compound & space group & system & theory & remark & ¹⁷O quadrupole coupling constant [MHz] & N↑ − N↓ in the atom's Voronoi cell [electrons] \\
\hline
α-alumina & R$\bar{3}$c & interstitial rhodium atom (Rh$_{i}$), charge +1, spin 1, about S6 symmetry, nucleus: O with 4 Al at 1.85 to 1.98 Å, 4.66 Å from the atom with the most spin, mean of 6 alike & r2SCAN on HSE06 geometries & - & 2.25 & 0.003 \\
HfZrO4 & Pc & F on O's site next to Y on Zr's site, polar orthorhombic phase, Hf and Zr in alternate (001) planes, charge +1, spin 1/2, on the O site with 1 Hf and 2 Zr at a mean 2.11 Å, about C1 symmetry, nucleus: O with 2 Hf at 2.09 to 2.13 Å and 1 Zr at 2.19 Å, 2.7 Å from the atom with the most spin & r2SCAN on HSE06 geometries & a lower, rearranged state exists & 0.84 & 0.061 \\